compound	space group	system	method	remark	highest optical phonon frequency at Γ [cm^-1]
PtB	I4/mmm	-	r2SCAN	without LO-TO splitting	969
Y2SnS	R-3m	on the lattice of Y2GeS	r2SCAN	without LO-TO splitting	277
Heusler TiRu2Sn	Fm-3m, No. 225	-	LDA	without LO-TO splitting	231
LaScP2	R-3m	-	PBEsol	without LO-TO splitting	295
VPt	P4/mmm, No. 123	-	HSE06	without LO-TO splitting	241
Y3InN	Pm-3m, No. 221	fixed Sc3InN cell	HSE06	without LO-TO splitting	596
NaZnAsO4 (sodium zinc arsenate)	I-4, No. 82	-1% [100] uniaxial strain	PBEsol	without LO-TO splitting	809
Ta2SiC	P6_3/mmc, No. 194	-	MACE-MPA-0 (machine-learned potential)	without LO-TO splitting	516